DFT results

Co3P (tricobalt phosphide) in P4/nmm
functional: DFT (r2SCAN)
mean atomic volume: 11.1 A^3/atom

LiVS2 (lithium vanadium disulfide) in R-3m
functional: r²SCAN+rVV10 with independent particles and HSE06's gap
independent-particle electronic dielectric constant: 10.06
absorption coefficient at 589 nm: 40.57 per μm

BeSc2S4 in Fd-3m, temperature: 300, grain: 20
functional: Boltzmann equation in PET-MAD, on a structure that the potential relaxed and DFT didn't
direction-averaged lattice thermal conductivity at 300 K from the phonon BTE with a machine-learning interatomic potential: 12.21 W/m·K
maximum directional lattice thermal conductivity κ_lat at T = 300 K (BTE with MLIP force constants): 12.21 W/m·K
lowest directional lattice thermal conductivity at 300 K from the Boltzmann transport equation with a machine-learning interatomic potential: 12.21 W/m·K
ratio of maximum to minimum directional lattice thermal conductivity at 300 K from the Boltzmann transport equation with a machine learning interatomic potential: 1.00
average lattice thermal conductivity without isotope scattering at 300 K from the Boltzmann transport equation with a machine-learned interatomic potential: 12.32 W/m·K
average phonon linewidth-to-frequency ratio at 300 K from the Boltzmann transport equation with a machine-learned interatomic potential: 0.80 %

ErIrH6 in R-3m
functional: DFT (r2SCAN)
remark: 4f moments left out
magnetization M: 0.00 μB/atom

Cd3Ga2Ti3O12 in P1
functional: r²SCANh
static dielectric constant κ: 47.7

BaPdF4 in P4/mbm
functional: hybrid DFT (HSE06)
theoretical Eg (direct): 3.73 eV
theoretical band gap with SOC: 3.68 eV

La4Ir2Sn3Ge2(20-1) in C2/m
functional: DFT (r2SCAN)
surface formation energy: 0.66 J/m^2

Hf8S in P-62m
functional: DFT (PBEsol)
formation energy: -0.28 eV/atom

Cs2Cu2GeSe4 in Ibam
functional: hybrid DFT (HSE06)
theoretical energy gap: 2.18 eV

MnSi6C5N2 in Cmc21
functional: DFT (r2SCAN)
maximum atomic magnetic moment μ_max: 3.78 Bohr magnetons
net magnetization: 0.00 T
energetic preference for ferromagnetism over the lowest-lying alternative ordering: -337 meV per magnetic atom

Mg3SnAs2Se2 in P-4m2, temperature: 300
functional: Boltzmann equation in PET-MAD, on a structure that the potential relaxed and DFT didn't
relative coherence contribution to the lattice thermal conductivity at 300 K (BTE, machine-learned potential): 0.37 %
four-phonon scattering fraction for heat-carrying phonons at 300 K (BTE, MLIP): 11.4 %
Λ50 at 300 K (phonon BTE, MLIP): 91.8 nm
lattice thermal conductivity along the a axis at 300 K from the Boltzmann transport equation with a machine learning interatomic potential: 17.32 W/m·K
MLIP-BTE κl ∥ b at 300 K: 17.32 W/m·K
lattice thermal conductivity along the c axis at 300 K (BTE, MLIP): 9.86 W/m·K

LiBaInS3 in Cmcm
functional: vdW-DF3-opt2
mean atomic volume: 22.0 A^3/atom